First-principles data

SCAN run on Ag1 Ba1 Bi1 Sr1 in F-43m, #216 finished: calculated smallest direct gap = 0.669 eV
DSH run on Al1 B1 N2 in Cm, #8, -0.75% (001) biaxial strain finished: calculated smallest direct gap = 5.522 eV
DFT-HSE06 run on H4 Se1 Y2 in R-3m, #166 finished: calculated smallest direct gap = 2.228 eV, hole effective mass m_h* harmonically averaged over directions = 0.151 m0, polycrystalline shear modulus in the Voigt-Reuss-Hill approximation = 63.09 GPa, Hill Young's modulus E_H = 152.2 GPa, elastic constant C11 = 191.0 GPa, elastic constant C12 = 46.61 GPa
DFT-HSE06 run on SrNa2SiSSe3 in Cm finished: calculated smallest direct gap = 3.314 eV, hole effective mass m_h* harmonically averaged over directions = 0.815 m0